Compound & Symmetry & Case & Method & Remark & Result \\
\hline
HfSe$_4$Br$_2$Cl$_4$ & P-1 & - & r²SCAN+rVV10 shifted to the HSE06 gap & - & absorption coefficient at 589 nm from direct transitions 22 per μm \\
Hf$_6$CrSb$_2$ & P-62m & - & r²SCAN + SOC & - & magnetocrystalline anisotropy K -0.0075 MJ/m³; magnetic anisotropy energy (MAE) -0.0089 meV per magnetic atom \\
VPd$_8$Cu$_2$ & C2/m & - & r²SCAN + SOC & - & V orbital moment for magnetization along [0.60 0 1] 0.013 Bohr magnetons; V orbital moment for magnetization along the b axis 0.027 Bohr magnetons \\
CoCrN$_2$ & R3m & - & r²SCAN + SOC & - & magnetic polarization J (spin only) 0.05 T \\
Mg$_4$P$_6$N$_{12}$Te & I-43m & - & DFT-r2SCAN & - & polaronic hole mass 4.3 m_e \\
ZrP$_2$ & Pnma & - & r²SCAN + SOC & The undoped crystal's own electrons and holes change the coefficient by 10 μV/K or more up to 10²¹ per cm³ at 300 K, up to 10²¹ at 600 K and up to 10²¹ at 900 K, and the second set's often at heavier doping and lower temperature too. Those values, of which some even have their sign reversed, hang on the overlap, and on giving electrons and holes the same relaxation time. r2SCAN can close a real gap. HSE06 gives these bands no gap & undoped c-axis Seebeck coefficient at 600 K -20 uV/K \\
Ca2Ir2Sn & Immm & - & DFT-r2SCAN & - & EFG V$_{zz}$ (Ir) -20.7 ×10²¹ V/m²; Ir-site field-gradient asymmetry parameter 0.05 \\
Ni$_5$Rh$_5$Ir$_2$ & C2/m & - & DFT-r2SCAN & - & EFG V$_{zz}$ (Ir) -3.15 ×10²¹ V/m²; Ir-site field-gradient asymmetry parameter 0.23; size of the Ir NMR quadrupolar coupling C$_Q$ 62.2 MHz; highest Ir NQR frequency 31.4 MHz \\
Y(SeO4)F & C2/m & at 300 K & DFT-r2SCAN & - & intragrain lattice thermal conductivity along a for a grain size of 100 nm 2.8 W/(m·K); lattice thermal conductivity κ$_L$ of an individual 100 nm crystallite along the b axis 2.2 W/(m·K); c-axis κ$_{ph}$ within one 100 nm crystallite 2.4 W/(m·K) \\
Ir$_2$PtZn$_4$ & Cmmm & - & DFT-r2SCAN & - & EFG V$_{zz}$ (Ir) -9.37 ×10²¹ V/m²; Ir-site field-gradient asymmetry parameter 0.75; size of the Ir NMR quadrupolar coupling C$_Q$ 185 MHz; highest Ir NQR frequency 101 MHz; EFG V$_{zz}$ (Pt) 19.1 ×10²¹ V/m²; Pt-site field-gradient asymmetry parameter 0.39 \\
zircon-type LuVO$_4$ & - & Lu self-interstitial, optimal growth conditions for forming the defect & r²SCAN with HSE06 band edges & further charges may be stable & defect formation energy with E$_F$ halfway between the VBM and CBM 1.05 eV \\
C$_{14}$H$_{16}$CoO$_9$ & P-1 & - & r²SCAN+rVV10 & - & ΔE$_{hull}$ 166 meV per atom; cohesive energy 4.93 eV per atom; crystal density 1.89 g/cm^3 \\
rutile GeO2 & P42/mnm & Cl on O's site, in the growth that favours it most & r²SCAN with HSE06 band edges & further charges may be stable & defect formation energy ΔH$_D$,q (q = +1, E$_F$ = E$_V$) 0.98 eV \\
Na$_2$PaIrO$_6$ & C2/m & - & DFT-r2SCAN & - & size of the Ir NMR quadrupolar coupling C$_Q$ 257 MHz; highest Ir NQR frequency 147 MHz \\
W(110) on K-ended KMgF3(001) (cubic perovskite structure) & - & - & r²SCAN+rVV10 & - & equilibrium interfacial distance d$_0$ 3.36 angstrom \\
Hf$_5$Ru$_4$Au & P4/mmm & recoil-free γ-ray resonance absorption by gold-197 & DFT-r2SCAN & - & QS(Au) 0.29 mm/s; EFG V$_{zz}$ (Au) 2.72 ×10²¹ V/m²; Au-site field-gradient asymmetry parameter 0.00 \\
MnNi$_2$Pt & P4/mmm & - & DFT-r2SCAN & - & EFG V$_{zz}$ (Pt) -1.68 ×10²¹ V/m²; Pt-site field-gradient asymmetry parameter 0.00 \\
BaNi2S4 & P21/m & - & HSE06 + SOC & - & ratio of electrical conductivity to relaxation time along the highest-conductivity axis at 900 K without doping 8.2e-05 ×10¹⁸ per Ω m s; intrinsic conductivity per relaxation time σ/τ at 900 K along the second most conductive axis 4e-05 ×10¹⁸ per Ω m s; lowest principal conductivity over scattering time at 900 K without doping 3.5e-05 ×10¹⁸ per Ω m s \\
ZnS$_2$O$_7$ & P-1 & for T = 300 K & DFT-r2SCAN & - & 90% thermal conductivity accumulation frequency at 100 nm grain size 169 cm-1 \\
Cd$_2$ZnO$_3$ & Imm2 & Zn-on-Cd antisite, optimal growth conditions for forming the defect & r²SCAN with HSE06 band edges & - & defect formation energy ΔH$_D$,q (q = 0, E$_F$ = E$_V$) 0.00 eV \\
SrLa$_4$ON$_4$ & I4/m & - & HSE06 + SOC & - & S (undoped, τ ∝ 1/DOS, 600 K) -966 uV/K; S (undoped, τ ∝ 1/DOS, 900 K) -685 uV/K \\
In5Al & Cm & - & DFT-r2SCAN & - & ΔE$_{hull}$ 85 meV per atom \\
MnAuBr$_6$ & C2/m & recoil-free γ-ray resonance absorption by gold-197 & r²SCAN+rVV10 & - & QS(Au) 0.49 mm/s; EFG V$_{zz}$ (Au) 4.64 ×10²¹ V/m²; Au-site field-gradient asymmetry parameter 0.13 \\
tetragonal MnRb$_{2}$H$_{5}$ & P4/mmm, #123 & at 300 K & DFT-r2SCAN & - & four-phonon percentage of the total scattering rate of heat-carrying phonons 19; Wigner coherence term as a percentage of total κ$_L$ 6 \\